{"compound": "Pd5CuAg4", "space_group": "P4/mmm", "method": "r2SCAN meta-GGA", "interband contribution to ε2 at 3 eV": 10, "interband contribution to ε2 at 5 eV": 4.7}
{"compound": "Ca2CuAu7", "space_group": "P-4m2", "method": "r2SCAN meta-GGA", "interband contribution to ε2 at 3 eV": 9.6, "interband contribution to ε2 at 5 eV": 5.6}